Computed values

HSE06 predicts that Mg on Si's site next to interstitial Cu in α-quartz SiO2 (P3221) (charge +2, spin 3/2, about C1 symmetry, nucleus: Cu with 3 O at 1.85 to 1.94 Å, part of the defect, 3.95 Å from the atom with the most spin) (remark: transition-metal guests' couplings missed their lab check; the orbital term is left out, and may be large) has an axial ⁶³Cu hyperfine coupling b (A∥ = a + 2b) of -93.3 MHz.